[DFT-r2SCAN] Mo in Im3̄m, ordered alloy formed by replacing 1 out of every 16 Mo atoms with Ta, neutral Mo15Ta cell of symmetry Pm-3m: mean lattice parameter ⟨a⟩ (host-cell basis) = 3.160 Å
[DFT-r2SCAN] W in Im3̄m, ordered alloy formed by replacing 1 out of every 16 W atoms with Se, neutral W15Se cell of symmetry Pm-3m: mean lattice parameter ⟨a⟩ (host-cell basis) = 3.166 Å